Calculated properties

## InGaAl2Sb4 (P-42m)
PET-OMat-S+D3(BJ) (machine-learned potential) results
elastic constant C44: 32.84 GPa
Poisson's ratio (Hill average): 0.284
Vickers hardness (empirical estimate): 3.696 GPa
longitudinal speed of sound in a polycrystal: 4.048 km/s
transverse speed of sound in a polycrystal: 2.224 km/s
elastic Debye temperature: 236.4 K